Calculated properties

With rev-vdW-DF2, we obtain for WF₆ adsorbed at the bare (100) facet of ZrN (coverage 0.73 per nm², intact) a d_min(W_ads-N_surf) of 2.13 Å.
With r2SCAN+rVV10, we obtain for WCl₅ on GaN(0001), top Ga atoms three-quarters NH₂-terminated and one-quarter NH₃-terminated (coverage 0.95 per nm², intact) (remark: the slab has an unscreened polarization field; a bond of the surface opens) a d_min(W_ads-N_surf) of 1.99 Å, a shortest hydrogen bond donated by surface N-H groups, H···Cl distance of 2.06 Å and a largest change in W–Cl bond distance upon adsorption of 0.165 Å.